DFT results

[r²SCAN+rVV10] Nd2(CN2)NCl [Cmmm, #65]: cell volume per atom = 17 Å3/atom
[r²SCAN0] SrAl2O4 [P21]: εs = 8